DFT results

- Ba3ScPb2O9 [#164], neutral vacant barium site (site 2 of 2), relative to the pure elements, supercell of 30 atoms: r²SCAN E_f 10.32 eV
- Nb6RhAu [#200], neutral antisite rhodium on the gold sublattice, relative to the pure elements, supercell of 32 atoms: HSE06 (remark: doubtful: it includes the strain energy of another functional's geometry) E_f -1.03 eV
- NbMo11Al4 [#121], neutral antisite niobium on the aluminum sublattice, relative to the pure elements, supercell of 32 atoms: PET-OMAD-S (machine-learned potential) E_f 1.47 eV
- BeZnTe2 [#26], neutral antisite zinc on the tellurium sublattice (site 1 of 2), relative to the pure elements, supercell of 32 atoms: PET-OMat-S (machine-learned potential) E_f 3.68 eV